Calculated properties

- Au7In2Bi (space group Cmmm): r²SCAN mean atomic volume 22.3 Å³ per atom
- RuY3Sr (space group P6_3/mmc): r²SCAN formation energy -0.19 eV/atom
- InPd5Sc3 (space group P6_3/mcm): r²SCAN reflection dip wavelength λ_dip 500 nm, R at the reflectance dip 39 %
- UGaBa2O6 (space group Fm-3m): r²SCAN+U electron effective mass for density of states calculations 6.1 m0, conduction band effective density of states Nc at 300 K 3.8e+20 cm^-3, energy offset of the next same-spin conduction band 0.22 eV, valence-band density-of-states effective mass 35 m0, effective density of states for holes at T = 300 K 5.2e+21 cm^-3, VB1–VB2 splitting in the spin channel of the VBM 1.00 eV
- YLaRb2S4 (space group P2/m): r²SCAN+rVV10 shortest Y–S bond length 2.77 Å, shortest La–S bond length 2.88 Å, shortest Rb–S bond length 3.29 Å
- Ti2CaO4 (space group Pmmn): r²SCAN+U hull distance 55 meV atom⁻¹, density 3.79 g/cc
- Tl3Dy2AcTe6 (space group C2/m): r²SCAN+rVV10 electron effective mass for density of states calculations 1.7 m0, conduction band effective density of states Nc at 300 K 5.7e+19 cm^-3, energy difference between the first and second conduction bands 0.04 eV, hole effective mass 0.25 m0, valence-band density-of-states effective mass 0.24 m0, effective density of states for holes at T = 300 K 2.9e+18 cm^-3
- Ba2Pd3ZnSb4 (space group P-4m2): r²SCAN+rVV10 avg. Bader charge (Ba) 1.28 e, avg. Bader charge (Pd) -0.64 e, avg. Bader charge (Zn) 0.22 e, avg. Bader charge (Sb) -0.21 e
- Zr2Au (space group C2/m): r²SCAN resistivity × MFP, worst axis 24.6 ×10⁻¹⁶ Ω m²
- Ca4YAg5 (space group P4/mmm): r²SCAN shortest Y–Ag bond length 3.09 Å, shortest Ca–Ag bond length 3.17 Å
- rock salt ScP (space group Fm-3m): r²SCAN avg. Bader charge (Sc) 1.71 e, avg. Bader charge (P) -1.71 e
- C18H30CoN8O10 (space group P-1): r²SCAN+rVV10 EFG Vzz (Co) 11.5 ×10²¹ V/m², (Vxx − Vyy)/Vzz at the Co site 0.89, Co quadrupolar coupling constant CQ (absolute value) 117 MHz, Co NQR frequency ν_NQR (highest line) 22.9 MHz
- RhCoCaSi2 (space group I-4m2): r²SCAN number of 3d electrons per cobalt atom in filled states 8.0, occupied Co 3d band center relative to the Fermi level -1.81 eV, number of 4d electrons per rhodium atom in filled states 8.5, occupied Rh 4d band center relative to the Fermi level -3.55 eV, number of 3p electrons per silicon atom in filled states 3.1, occupied Si 3p band center relative to the Fermi level -3.60 eV
- Zn4Cu7Ge (space group P-1): r²SCAN mean atomic volume 12.4 Å³ per atom
- Au5CaSi2 (space group Immm): r²SCAN shortest Au–Si bond length 2.38 Å, shortest Ca–Si bond length 3.32 Å
- Ho2O2S (space group P-3m1): HSE06 (remark: 4f levels left out) calculated smallest direct band-gap energy Eg,dir 4.32 eV
- Er2TbLi3Se6 (space group C2/m): r²SCAN shifted to the HSE06 gap long-wavelength limit of the optical refractive index n∞ 2.47, electronic contribution to the dielectric constant 6.08, real part of the complex refractive index at 589 nm 2.63, long-wavelength Δn 0.110, optical anisotropy Δn (589 nm) 0.150, direct absorption edge (α = 1 μm⁻¹) 3.56 eV
- AgYS2 (space group Pnma): r²SCAN shifted to the HSE06 gap long-wavelength limit of the optical refractive index n∞ 2.46, electronic contribution to the dielectric constant 6.04, real part of the complex refractive index at 589 nm 2.61, long-wavelength Δn 0.073, optical anisotropy Δn (589 nm) 0.095, Abbe's number 13
- Ti3Hf2Sb2 (space group C2/m): r²SCAN elastic stiffness constant C44 80.0 GPa, elastic stiffness constant C55 56.0 GPa, elastic stiffness constant C66 91.8 GPa, elastic stiffness constant C15 17.9 GPa, elastic stiffness constant C25 9.0 GPa, elastic stiffness constant C35 2.1 GPa
- (NH4)2CuCl4·2H2O (space group P4_2/mnm): r²SCAN+rVV10 Js 0.054 T
- Rh2Ni2Ti3 (space group C2/m): r²SCAN elastic stiffness constant C11 265 GPa, elastic stiffness constant C12 167 GPa, elastic stiffness constant C13 145 GPa, elastic stiffness constant C22 229 GPa, elastic stiffness constant C23 184 GPa, elastic stiffness constant C33 241 GPa
- CoMnB (space group Pnma): r²SCAN number of 3d electrons per manganese atom in filled states 5.7, occupied Mn 3d band center relative to the Fermi level -2.78 eV, number of 3d electrons per cobalt atom in filled states 7.7, occupied Co 3d band center relative to the Fermi level -3.02 eV, number of 2p electrons per boron atom in filled states 2.8, occupied B 2p band center relative to the Fermi level -4.38 eV
- BeZn3Se4 (space group P-43m): GW (G0W0 from r²SCAN) calculated VBM–CBM gap 3.39 eV
- TlPF6 (space group R-3m): r²SCAN number of 2p electrons per fluorine atom in filled states 5.5, centroid of the occupied F 2p PDOS (E_VBM = 0) -3.12 eV
- PtRhRu2La6 (space group R3): r²SCAN average interband ε₂ between 800 and 2500 nm 31
- GaBiSbO6 (space group P-31c): r²SCAN shortest Ga–O bond length 1.98 Å, shortest Sb–O bond length 1.98 Å, shortest Bi–O bond length 2.27 Å
- MnScSi2 (space group Pbam): r²SCAN net spin moment 0.00 μB/atom
- TaSe3 (space group P2_1/m): r²SCAN+rVV10 5d-projected local density of states at the Fermi level per eV per tantalum atom 0.15, 4p-projected local density of states at the Fermi level per eV per selenium atom 0.14
- Na4ThS4 (space group C2/m): r²SCAN+rVV10 avg. Bader charge (Na) 0.85 e, avg. Bader charge (Th) 2.36 e, avg. Bader charge (S) -1.44 e
- PdTeSe2 (space group P2/c): r²SCAN mean atomic volume 24.4 Å³ per atom
- LaCaN4 (space group C2): r²SCAN volume-specific absorption cross-section σ_abs/V of a small sphere in H₂O (400–700 nm) 47 μm²/μm³, volume-specific absorption cross-section σ_abs/V of a small sphere in H₂O (700–1350 nm) 9.5 μm²/μm³
- Al2La6SiSe14 (space group P3): r²SCAN+rVV10 average Bader volume per La atom 21.6 Å3, average Bader volume per Al atom 5.9 Å3, average Bader volume per Si atom 7.9 Å3, average Bader volume per Se atom 32.4 Å3